{"formula": "(Gd, Ti)-codoped Pbcn HfO2 with 6.25% Gd and 3.12% Ti on the cation sublattice and 1.56% compensating vacancies on the O sublattice", "case": "stress-free, one quasi-random Hf29Gd2TiO63 cell", "xc": "r2SCAN+rVV10", "volume per cation site [Å³]": 36.39}
{"formula": "Zn-Hf co-doped wurtzite AlN with 16.7% Zn and 16.7% Hf on the cation sites", "case": "(0001) film at -1% biaxial strain, one quasi-random Al32Zn8Hf8N48 cell", "xc": "r2SCAN+rVV10", "volume per cation site [Å³]": 22.35, "c/a axial ratio": 1.603, "average internal parameter u": 0.3827, "average in-plane stress (positive = tensile, negative = compressive) [GPa]": -3.6}
{"formula": "Y+Ta co-substituted Hf0.5Zr0.5O2 with the tetragonal P42/nmc structure (cation-site fractions: 3.12% Y, 3.12% Ta)", "case": "stress-free, one quasi-random Hf15Zr15YTaO64 cell", "xc": "r2SCAN+rVV10", "volume per cation site [Å³]": 33.38}
{"formula": "planar-constrained layered hexagonal phase of Al0.75Sc0.25N with 2.08% of the cations replaced by Zn and 2.08% of the anions by O", "case": "stress-free, one quasi-random Al35Sc12ZnN47O cell", "xc": "r2SCAN+rVV10", "volume per cation site [Å³]": 21.25, "c/a axial ratio": 1.254}
{"formula": "wurtzite Al0.67Sc0.33N with Ti on 8.33% of the cation sites and C on 8.33% of the anion sites", "case": "stress-free, one quasi-random Al28Sc16Ti4C4N44 cell", "xc": "r2SCAN+rVV10", "volume per cation site [Å³]": 23.38, "c/a axial ratio": 1.494, "average internal parameter u": 0.4032}
{"formula": "Sc,Nb-codoped polar orthorhombic HfO2 (Pca2₁) with 6.25% Sc and 6.25% Nb on the cation sites", "case": "stress-free, one quasi-random Hf28Sc2Nb2O64 cell, uniform polarization reversal through the tetragonal structure", "xc": "r2SCAN+rVV10", "volume per cation site at the transition state [Å³]": 33.14, "calculated band gap (at the transition state) [eV]": 3.74}
{"formula": "polar orthorhombic (Pca21) Hf0.5Zr0.5O2 with Gd on 3.12% of the cation sites and F on 1.56% of the anion sites", "case": "stress-free, one quasi-random Zr16Hf15GdO63F cell, uniform polarization reversal with the polar and spacer layers swapping roles", "xc": "r2SCAN+rVV10", "remark": "another path to the same state is lower; 4f levels left out", "volume per cation site at the transition state [Å³]": 35.99, "calculated band gap (at the transition state) [eV]": 5.09}
{"formula": "tetragonal (P42/nmc) Hf0.5Zr0.5O2 with Ga on 6.25% of the cation sites and compensating vacancies on 1.56% of the O sites", "case": "clamped to the polar phase's (111) plane at +1% biaxial strain, in its own lowest orientation, one quasi-random Hf15Zr15Ga2O63 cell", "xc": "r2SCAN+rVV10", "remark": "the tetragonal cell is distorted, and is tetragonal only on average", "volume per cation site [Å³]": 33.40, "average in-plane stress (positive = tensile, negative = compressive) [GPa]": 1.7}
{"formula": "Mg-Si co-doped wurtzite Al0.75Sc0.25N with 8.33% Mg and 8.33% Si on the cation sites", "case": "stress-free, one quasi-random Al28Sc12Si4Mg4N48 cell", "xc": "r2SCAN+rVV10", "volume per cation site [Å³]": 22.53, "c/a axial ratio": 1.544, "average internal parameter u": 0.3927}
{"formula": "wurtzite Al0.75Sc0.25N with Be on 4.17% of the cation sites and O on 4.17% of the anion sites", "case": "stress-free, one quasi-random Al34Sc12Be2N46O2 cell", "xc": "r2SCAN+rVV10", "volume per cation site [Å³]": 22.31, "c/a axial ratio": 1.543, "average internal parameter u": 0.3902}
{"formula": "aluminum-doped HfO2 in the polar Pca2_1 phase, Al on 6.25% of cation sites with compensating V_O on 1.56% of O sites", "case": "clamped to the polar phase's (111) plane at 0% biaxial strain, in its own lowest orientation, one quasi-random Hf30Al2O63 cell", "xc": "r2SCAN+rVV10", "volume per cation site [Å³]": 32.81, "average in-plane stress (positive = tensile, negative = compressive) [GPa]": -0.4}
{"formula": "magnesium-doped HfO2 in the polar Pca2_1 phase, Mg on 3.12% of cation sites with compensating V_O on 1.56% of O sites", "case": "(111) film at +1% biaxial strain, one quasi-random Hf31MgO63 cell, uniform polarization reversal with the polar and spacer layers swapping roles", "xc": "r2SCAN+rVV10", "remark": "another path to the same state is lower", "volume per cation site at the transition state [Å³]": 35.12, "calculated band gap (at the transition state) [eV]": 4.44}
{"formula": "layered hexagonal (held flat) Zn0.67Mg0.33O with uncompensated vacancies on 6.25% of the O sites", "case": "stress-free, one quasi-random Zn32Mg16O45 cell", "xc": "r2SCAN+rVV10", "volume per cation site [Å³]": 21.80, "c/a axial ratio": 1.280}
{"formula": "wurtzite Al0.83Sc0.17N with Y on 4.17% of the cation sites", "case": "stress-free, one quasi-random Al38Sc8Y2N48 cell, uniform polarization reversal through the layered hexagonal structure", "xc": "r2SCAN+rVV10", "volume per cation site at the transition state [Å³]": 21.29, "c/a ratio at the transition state": 1.276, "calculated band gap (at the transition state) [eV]": 2.50}
{"formula": "rock salt Al0.75Sc0.25N with La on 8.33% of the cation sites", "case": "stress-free, one quasi-random Al32Sc12La4N48 cell", "xc": "r2SCAN+rVV10", "volume per cation site [Å³]": 20.54}
{"formula": "polar orthorhombic (Pca21) ZrO2 with Ce on 6.25% of the cation sites", "case": "(111) film at 0% biaxial strain, one quasi-random Zr30Ce2O64 cell, lowest unconstrained path found for polarization reversal in 32 formula units", "xc": "r2SCAN+rVV10", "volume per cation site at the transition state [Å³]": 34.43, "calculated band gap (at the transition state) [eV]": 2.55}
{"formula": "Sc,Ta-codoped polar orthorhombic Hf0.5Zr0.5O2 (Pca2₁) with 3.12% Sc and 3.12% Ta on the cation sites", "case": "stress-free, one quasi-random Hf15Zr15ScTaO64 cell", "xc": "r2SCAN+rVV10", "volume per cation site [Å³]": 33.38, "mean polar shift of the anions from ideal fluorite positions [Å]": 0.287}
{"formula": "beryllium-doped Hf0.5Zr0.5O2 in the polar Pca2_1 phase, Be on 9.38% of cation sites with compensating V_O on 4.69% of O sites", "case": "stress-free, one quasi-random Zr15Hf14Be3O61 cell", "xc": "r2SCAN+rVV10", "volume per cation site [Å³]": 33.21, "mean polar shift of the anions from ideal fluorite positions [Å]": 0.223}
{"formula": "scandium-doped Hf0.5Zr0.5O2 in the polar Pca2_1 phase, Sc on 12.5% of cation sites with compensating V_O on 3.12% of O sites", "case": "stress-free, one quasi-random Hf14Zr14Sc4O62 cell, uniform polarization reversal with the polar and spacer layers swapping roles", "xc": "r2SCAN+rVV10", "volume per cation site at the transition state [Å³]": 33.49, "calculated band gap (at the transition state) [eV]": 4.24}
{"formula": "t-ZrO2:Yb (P42/nmc) with 18.8% Yb on the cation sublattice and 4.69% charge-compensating V_O on the O sublattice", "case": "stress-free, one quasi-random Zr26Yb6O61 cell", "xc": "r2SCAN+rVV10", "remark": "nearer to cubic than to tetragonal", "volume per cation site [Å³]": 33.74}
{"formula": "wurtzite Al0.67Sc0.33N doped with Si (6.25% of cation sites), charge-compensated by cation vacancies (2.08% of cation sites)", "case": "stress-free, one quasi-random Al28Sc16Si3N48 cell", "xc": "r2SCAN+rVV10", "volume per cation site [Å³]": 22.90, "c/a axial ratio": 1.545, "average internal parameter u": 0.3948}
{"formula": "wurtzite Al0.75Sc0.25N containing 8.33 at.% boron relative to total cations", "case": "(0001) film at -2% biaxial strain, one quasi-random Al32Sc12B4N48 cell", "xc": "r2SCAN+rVV10", "volume per cation site [Å³]": 21.59, "c/a axial ratio": 1.608, "average internal parameter u": 0.3772, "average in-plane stress (positive = tensile, negative = compressive) [GPa]": -6.9}
{"formula": "Mg-Ti co-doped wurtzite GaN with 25% Mg and 25% Ti on the cation sites", "case": "stress-free, one quasi-random Ga24Mg12Ti12N48 cell", "xc": "r2SCAN+rVV10", "volume per cation site [Å³]": 23.73, "c/a axial ratio": 1.585, "average internal parameter u": 0.3836}
{"formula": "Be-substituted wurtzite GaN, 6.25% on cation sites, with 2.08% of N sites vacant to compensate", "case": "stress-free, one quasi-random Ga45Be3N47 cell, lowest unconstrained path found for polarization reversal in 48 formula units", "xc": "r2SCAN+rVV10", "volume per cation site at the transition state [Å³]": 22.86, "c/a ratio at the transition state": 1.652, "calculated band gap (at the transition state) [eV]": 1.10}
{"formula": "rocksalt-structured AlN with 33.3% of its cation sites taken by Zn and 16.7% by Ta", "case": "stress-free, one quasi-random Al24Zn16Ta8N48 cell", "xc": "r2SCAN+rVV10", "volume per cation site [Å³]": 18.77}
{"formula": "polar orthorhombic (Pca21) ZrO2 with Ge on 6.25% of the cation sites", "case": "clamped to the polar phase's (111) plane at +2% biaxial strain, in its own lowest orientation, one quasi-random Zr30Ge2O64 cell", "xc": "r2SCAN+rVV10", "remark": "the best-oriented polar phase is strongly distorted", "volume per cation site [Å³]": 34.47, "average in-plane stress (positive = tensile, negative = compressive) [GPa]": 4.3}
{"formula": "planar-constrained layered hexagonal phase of GaN with 4.17% of the cations replaced by Zn and 4.17% of the anions by O", "case": "stress-free, one quasi-random Ga46Zn2N46O2 cell", "xc": "r2SCAN+rVV10", "volume per cation site [Å³]": 22.24, "c/a axial ratio": 1.424}
{"formula": "wurtzite GaN containing 8.33 at.% lutetium relative to total cations", "case": "(0001) film at +3% biaxial strain, one quasi-random Ga44Lu4N48 cell, uniform polarization reversal through the layered hexagonal structure", "xc": "r2SCAN+rVV10", "volume per cation site at the transition state [Å³]": 22.74, "c/a ratio at the transition state": 1.438, "calculated band gap (at the transition state) [eV]": 1.86}
{"formula": "t-Hf0.5Zr0.5O2:Y (P42/nmc) with 6.25% Y on the cation sublattice and 1.56% charge-compensating V_O on the O sublattice", "case": "clamped to the polar phase's (111) plane at +3% biaxial strain, in its own lowest orientation, one quasi-random Hf15Zr15Y2O63 cell", "xc": "r2SCAN+rVV10", "remark": "the tetragonal cell is distorted, and is tetragonal only on average", "volume per cation site [Å³]": 34.49, "average in-plane stress (positive = tensile, negative = compressive) [GPa]": 4.4}
{"formula": "layered hexagonal (held flat) GaN with Lu on 4.17% of the cation sites", "case": "stress-free, one quasi-random Ga46Lu2N48 cell", "xc": "r2SCAN+rVV10", "volume per cation site [Å³]": 22.51, "c/a axial ratio": 1.411}
{"formula": "Ca-Zr co-doped wurtzite GaN with 12.5% Ca and 12.5% Zr on the cation sites", "case": "stress-free, one quasi-random Ga36Ca6Zr6N48 cell, lowest unconstrained path found for polarization reversal in 48 formula units", "xc": "r2SCAN+rVV10", "volume per cation site at the transition state [Å³]": 25.39, "c/a ratio at the transition state": 1.600, "calculated band gap (at the transition state) [eV]": 1.58}
{"formula": "Pca21-phase ZrO2 in which Ce fills adjacent cation planes normal to a in turn, on 12.5% of the cation sites", "case": "stress-free, Zr28Ce4O64 cell, uniform polarization reversal through the tetragonal structure", "xc": "r2SCAN+rVV10", "volume per cation site at the transition state [Å³]": 34.84, "calculated band gap (at the transition state) [eV]": 2.48}